Computed values

HfF4(-111), reaction Hf(acac)* + F* + Hacac(g) → Hf(acac)2* + HF(g) at a top Hf atom (originally bonded to 6 F), 1.78 nm² cell by RPBE//r2SCAN+rVV10 (remark: not checked against measurements) → reaction energy of the ligand's uptake 0.52 eV
m-HfO2, Zr at the Hf position next to an O-site vacancy, charge +1, spin 1/2, on the O site with 3 Hf at a mean 2.08 Å, about C1 symmetry, nucleus: O with 4 Hf at 2.11 to 2.31 Å, 4.39 Å from the atom with the most spin by r2SCAN on HSE06 geometries (remark: in a test radical the isotropic part was over 25% off the all-electron value) → isotropic ¹⁷O hyperfine coupling a -15.2 MHz, axial ¹⁷O hyperfine coupling b (A∥ = a + 2b) -4.49 MHz
Ta substituting for one Al atom at a depth of 2.1 Å in Al/Ru-terminated RuAl(110) by BEEF-vdW on rescaled rev-vdW-DF2 geometries (remark: the same calculation in rev-vdW-DF2 missed its lab check on pure metals) → substitution energy (Ta taken from solid Ta, Al returned to solid Al) -0.45 eV, segregation energy (from the like site 4.2 Å deep, negative if this site is favored) -0.05 eV
bromine transfer from adsorbed SiBr2Cl2 to the Si-terminated HfSi(210) surface (b < c < a setting) to form adsorbed SiBrCl2 by rev-vdW-DF2 (remark: this method missed its lab check) → activation barrier from the adsorbed reactant 0.17 eV, energy of the transition state relative to the gas-phase reactant -0.67 eV
CH3CH(CH3)NC(C)NCH(CH3)CH3* → CH3CH(CH3)NCC* + CH3CH(CH3)N* on Co/Si-terminated CoSi2(110) by harmonic transition-state theory on RPBE//rev-vdW-DF2 → log10 of the forward rate constant in s⁻¹ (200 °C) 6.6, log10 of the forward rate constant in s⁻¹ (300 °C) 7.8, log10 of the forward rate constant in s⁻¹ (400 °C) 8.6, log10 of the backward rate constant in s⁻¹ (300 °C, per site at unit coverages) 5.0
reaction W((CH3)3CN)2(N(CH3)2)2(g) + 6 O2(g) → W(s) + 12 CO(g) + 15 H2(g) + 2 N2(g) by rev-vdW-DF2 (remark: this method missed its lab check, putting depositions too far uphill) → electronic reaction energy -2.82 eV, reaction free energy with each gas at 1 bar (200 °C) -20.84 eV, reaction free energy with each gas at 1 bar (300 °C) -23.84 eV, reaction free energy with each gas at 1 bar (400 °C) -26.86 eV
amorphous InGaZnO_x (In/Ga/Zn molar ratio 2/3/1), O atom (bonded to 1 In, 1 Ga and 1 Zn; 3.97 Å from the defect) at an O vacancy (charge 0; the missing O was bonded to 1 In and 2 Ga; nearest metals In at 1.3 Å, Ga at 1.8 Å, Ga at 2.4 Å, In at 3.3 Å and Zn at 3.5 Å) by LAK on r2SCAN geometries (remark: such values missed their lab check; a learned potential made the glass) → quadrupole coupling C_Q of ¹⁷O 4.65 MHz
supported Nb_2 cluster on a single layer of MoSe2, best structure from the search, no reaction with the substrate by rev-vdW-DF2 (remark: the same calculation in r2SCAN+rVV10 missed its lab check; rests on an intact structure that is metastable against reacting with the surface; the program warned about an electronic state) → binding energy per atom against free atoms (positive if bound) 3.64 eV
Si(100)-(2×1), with one H on each dimer atom, recoil ejection of SiH from the surface, kick 50° from the outward normal at a random open azimuth to the group SiH as a whole, which has 3 Si-Si bonds to the surface and whose Si lies 1.39 Å below the highest atom, 1.18 nm² cell at 0 K by PBEsol on r2SCAN geometries (remark: the same calculation in r2SCAN missed its lab check on differences between elements' cohesive energies) → frozen-atom removal energy (to take neutral SiH far away with every atom frozen) 7.16 eV
amorphous In-Zn oxide (In:Zn = 1:1), Zn atom (neighbours O at 1.90, 1.94, 2.03 and 2.18 Å; nearest metal In at 2.77 Å; 2.93 Å from the defect) at interstitial H (charge +1; as a hydroxyl; nearest metals Zn at 2.5 Å, Zn at 2.5 Å, Zn at 2.5 Å, In at 2.7 Å and In at 2.8 Å) by LAK ΔSCF on r2SCAN geometries (remark: not checked against measurements; a learned potential made the glass; includes a lasting rearrangement of the glass; without the cell's charged background, about 0.2 eV higher per unit of positive charge) → core-level Zn 2p binding-energy shift (relative to its element's mean in the defect-free film) 0.86 eV
product complex of the gas-phase abstraction Mo((CH3)3CN)2Cl2 + SiH3 → Mo((CH3)3CN)2Cl + SiH3Cl, in the doublet electronic state by PBE0-D3(BJ)//ωB97X-D3(BJ) (remark: not checked against measurements) → enthalpy at 298 K relative to the separated reactants -70.7 kJ/mol
Al2Cu (I4/mcm), substrate-free layer, 1.1 nm thick, parallel to the (100) plane, 11 atomic layers, Al termination on both faces, as-cut d_12 = 1.09 Å to the subsurface Al layer, ordered Cl overlayer on the top face, coverage 3.5 atoms nm⁻² by r2SCAN (remark: partly reconstructed from the ideal cut) → density of states at the Fermi level (per atom of the conductor) 0.342 states/(eV atom)
F⁻-mediated hydrolysis of the Si–O linkage in the SiO2 model compound Si(OSiH3)2F-OSiH3 under aqueous conditions, with 3 extra explicit water molecules and 1 M etchant, via an associative route by ωB97M-V/C-PCM//B3LYP-D4 (remark: this method missed its lab check) → Gibbs energy of the fourth intermediate relative to the separated reactants (adduct, 25 °C) 40.0 kJ/mol, Gibbs energy of the fourth transition state relative to the separated reactants (Si-O breaks, 25 °C) 44.8 kJ/mol
Si-N bond breaking by aqueous N(CH3)4⁺/OH⁻ etchant in the Si nitride model cluster Si(NH2)F2-N(SiH3)2, associative reaction path, 1 M etchant as a preformed complex, 3 added explicit waters by r2SCAN-D4/SMD//B3LYP-D4 (remark: this method missed its lab check; in ωB97M-V/SMD it lies below a neighboring minimum, so is no barrier from that side) → Gibbs energy of the third transition state relative to the separated reactants (H transfer, 25 °C) -15.2 kJ/mol
(101)-oriented alpha-cristobalite SiO2 with a silanol number of 4.9 OH/nm2 (all single silanols), reaction Mg-O-H* + Zr(NMe2)4 → Mg-O-Zr(NMe2)3* + HNMe2 (next cycle's ligand exchange; following O-H* + MgCp2 → O-Mg(C5H5)* + CpH and then O-Mg(C5H5)* + H2O → O-Mg(OH)* + CpH; the grafted Mg is bonded to two O and one OH of the surface), periodic cell with a 1.63 nm² cross section by rev-vdW-DF2//r2SCAN+rVV10 (remark: not checked against measurements; the starting surface has a lower form) → reaction energy (from the separated reactants to the separated products) -1.41 eV, reaction energy (from the separated reactants to the adsorbed products, before desorption) -2.59 eV, desorption energy of the gaseous product 1.18 eV
Al2O3 on Si(001), O atom (bonded to 3 Al at 1.77 to 1.94 Å; 5.1 Å from the defect's centre; 2.7 Å into the amorphous Al2O3 from the interface) at an O vacancy (charge 0; 4.3 Å into the amorphous Al2O3 from the interface) in a stack by r2SCAN ΔSCF on HSE06 geometries (remark: atoms' shifts narrowly missed their lab check; one small model of the interface) → core-level O 1s binding-energy shift (relative to the same atom without the defect) 0.02 eV
ZrHfO4 (Pc), Al at the Hf position, spin-polarized, total moment 2 μB at charge state +1 and 1 μB at charge state 0 by DD-r2SCAN (remark: the same atoms are lower as another defect) → mass-weighted displacement ΔQ between the charge states (+1/0) 3.96 amu^½ Å, largest displacement of an atom between the charge states (+1/0) 0.42 Å
decomposition of the BH adsorbate to B and H adatoms on platinum (111) by rev-vdW-DF2 (remark: this method missed its lab check) → activation barrier from the adsorbed reactant 0.56 eV
gas-phase conversion of Hf(CH3O)I3 to Hf(CH3O)2I2 via protonolysis by CH3OH with release of HI by transition-state theory with Eckart tunneling on PW6B95-D3(BJ)//ωB97X-D3(BJ) (remark: the same calculation in ωB97M-V missed its lab check on rates) → log10 of the rate constant in cm³ molecule⁻¹ s⁻¹ (100 °C, high-pressure limit) -15.5, log10 of the rate constant in cm³ molecule⁻¹ s⁻¹ (200 °C, high-pressure limit) -15.2, log10 of the rate constant in cm³ molecule⁻¹ s⁻¹ (300 °C, high-pressure limit) -15.0, log10 of the rate constant in cm³ molecule⁻¹ s⁻¹ (400 °C, high-pressure limit) -14.8
a shorted capacitor of tetragonal (P4mm) PbZr0.5Ti0.5O3 (001) between SrO-ended SrVO3(001) electrodes, 17 cation planes thick, ending in (Zr,Ti)O2, ordered alloy, cubic perovskite SrVO3 strained to fit the film, abrupt single-domain model by PBEsol on r2SCAN+rVV10 geometries (remark: the same calculation in HSE06 missed its lab check; sensitive to spin; carriers spilled into the film in r2SCAN+rVV10, so barriers and fields reflect a pinned band edge, not the interface) → electron barrier (interface that the polarization points away from) 1.34 eV, electron barrier (interface that the polarization points toward) -0.33 eV, hole barrier (interface that the polarization points away from) 1.09 eV, hole barrier (interface that the polarization points toward) 2.76 eV
bixbyite Y2O3 exposing an adsorbate-free (111) plane, reacted MeOH (split into CH3O (on Y) and H (on O)), adsorbate coverage of 0.52 per nm² by r2SCAN on r2SCAN+rVV10 geometries (remark: other products may be lower) → shift of the vacuum level by the adsorbate (relative to the adsorbate-free surface) -0.23 eV
the product complex of the gas-phase protolysis Ni(CH2CHCH2)Cp + CH3CH2OH → Ni(CH3CH2O)Cp + CH3CHCH2, singlet by ωB97X-D3(BJ) → H-C distance (bond that the reaction forms) 1.10 Å, H-C Mayer bond order (bond that the reaction forms) 0.96
β-Ga2O3 (C2/m), Li at the Ga position next to an O-site vacancy, mean bond lengths 1.84 Å to the 4 O neighbours of the Ga site and 1.91 Å to the 3 Ga neighbours of the O site, net magnetization 1 μB at charge +1 and 0 μB at charge 0 by r2SCAN + one-dimensional multiphonon theory with HSE06 coupling (remark: the host also self-traps holes; from an extrapolated curve; such values missed their lab check badly, and real capture can be far faster) → direct multiphonon capture cross-section at 300 K (hole capture at charge 0) 4e-16 cm²
CH3CH2OH* → CH3CHOH* + H* on Ru(0001) precovered with 2.0 CH2CHCHCH2/nm², simulation cell of 1.02 nm² in the surface plane by optB88-vdW//rev-vdW-DF2 (remark: the same calculation in rev-vdW-DF2 missed its lab check on clean surfaces' barriers; it binds differently on the clean surface) → energy of the transition state less that on the clean surface, both relative to the gas 0.23 eV
the aqueous cleavage of the Si-Si bond of SiH(SiH3)(OH)-SiH3 (a cluster model of silicon) by HF2⁻ with NH4⁺, 3 further explicit waters, etchant at 1 mol/L, its parts already together, associative path by LC-ωPBE-D3(BJ)/SMD//B3LYP-D4 (remark: this method missed its lab check; the change with temperature is unreliable) → log10 of the Eyring rate per bond in s⁻¹ (80 °C, 1 mol/L of preassociated etchant) -2.9
a-GaZnO (Ga:Zn = 2:1), O atom (bonded to 1 Ga and 2 Zn; 2.82 Å from the defect) (the lower in coupling of 2 such) at an O vacancy holding two H (charge 0; as two H on metals; the missing O was bonded to 2 Ga and 1 Zn; nearest metals Ga at 2.0 Å, Zn at 2.0 Å, Ga at 2.3 Å, Ga at 3.2 Å and Ga at 3.2 Å) by LAK on r2SCAN geometries (remark: such values missed their lab check; a learned potential made the glass) → quadrupole coupling C_Q of ¹⁷O 4.83 MHz
SiC (4H polytype, (0001) surface, each top Si singly H-terminated), etch step (*C)3Si• + CCl4(g) → (*C)3SiCl + CCl3(g) (the dangling bond taking Cl from CCl4), periodic slab with a lateral area of 0.98 nm² by HSE06-D3(BJ)//r2SCAN+rVV10 with a CCSD(T) cluster correction (remark: this method missed its lab check on barriers; no saddle was found; on the hexagonally stacked one of this polytype's two terraces; semilocal DFT tends to lower or remove radicals' barriers) → overall barrier (largest rise from any state to a later one, desorption included) 0.35 eV
initially bare Ag(111), after adsorbing 13.9 H per nm², 0.86 nm² cell by r2SCAN+rVV10 (remark: from a provisional projection) → mean H-Ag ICOHP (added H bonded to 3 Ag, in an fcc hollow) -1.23 eV, mean H-Ag bond order ICOBI (added H bonded to 3 Ag, in an fcc hollow) 0.17
(2×1)-reconstructed Ge(100) surface with each dimer atom capped by one H, surface Ge atom (bonded to H and 2 Ge, and to O of the adsorbate; level with the adsorbate-free surface's top heavy atom) beside reacted MoO2Cl2 (inserted into a surface Ge-Ge bond), adsorbate coverage of 0.78 per nm² by HSE06 ΔSCF on r2SCAN+rVV10 geometries (remark: its lab check passed, but had no case like this; a 3p hole stands in for the 3d one; other products may be lower) → core-level Ge 3d5/2 binding energy (from the vacuum level of the adsorbate-free surface, calibrated to one measured line) 34.73 eV, core-level Ge 3d5/2 binding-energy shift (relative to the substrate's own line) 1.02 eV
gas-phase dissociation SbCl3(OMe2) → SbCl2(OMe2) + Cl by CCSD(T)//ωB97X-D3(BJ) (remark: not checked against measurements) → bond dissociation energy at 0 K 3.42 eV
wurtzite GaN, Fe at the Ga position next to Zn at the Ga position, charge -1, spin 5/2, about Cs symmetry, nucleus: Ga with 4 N at 1.94 to 1.95 Å, 3.19 Å from the atom with the most spin by HSE06 → quadrupole coupling eQVzz/h of ⁶⁹Ga -2.05 MHz, field-gradient asymmetry η 0.14, net spin on the atom (in its Voronoi cell) 0.008 electrons, net s spin on the atom (in its PAW sphere) 0.002 electrons, net p spin on the atom (in its PAW sphere) 0.004 electrons, net d spin on the atom (in its PAW sphere) 0.003 electrons
Ti occupying an Al site at the coincidence-site-lattice Σ7 (321)[-111] symmetric tilt boundary in CsCl-type NiAl, substitutional at the most open Al site, one solute per 0.92 nm² by r2SCAN (remark: not checked against measurements) → segregation energy from a substitutional site in bulk NiAl (negative if bound) -0.35 eV